orthorhombic Ga2Zn2Cu7 (#44) by r2SCAN+rVV10 → ΔE_f -0.04 eV atom⁻¹
trigonal GaB2NAs2 (#156), B_{Ga}^{0}, 54-atom simulation cell by HSE12s → theoretical widest band gap in the vicinity of the Fermi level 0.650 eV, theoretical occupied-unoccupied gap 0.650 eV